DFT results

* Co<sub>3</sub>C<sub>2</sub>Se<sub>2</sub>O<sub>10</sub> (C2/m): PBEsol (remark: doubtful: the moment doesn't fit the electron count, so bands are partly filled on this k-mesh) maximum site-projected spin moment 2.425 μ_B